Calculated properties

compound  system  functional  remark  result
amorphous SiO2 with 4.1 OH per nm²  reaction O-H* + SiH2(NEt2)2 → O-SiH(NEt2)2* + H2 (SiH2(NEt2)2 = bis(diethylamino)silane), 1.45 nm² cell  rev-vdW-DF2//r2SCAN+rVV10  r2SCAN+rVV10 missed its lab check on barriers; one patch of a glass that a learned potential made; the adsorbed and transition states count from slightly different forms of the surface; the slab has a lower form  reaction barrier from the adsorbed state 1.36 eV
Si(110) surface with all other surface sites capped by H  reaction P(SiH3)3(g) → P(SiH3)2* + SiH3* (dissociative adsorption) at two bonded surface atoms (bare Si and bare Si), 1.25 nm² slab cell  rev-vdW-DF2//r2SCAN+rVV10  r2SCAN+rVV10 missed its lab check on barriers  energy barrier measured from the adsorbed state 0.13 eV; apparent activation energy (TS relative to the separated reactants) -1.00 eV; activation energy for the back reaction 1.03 eV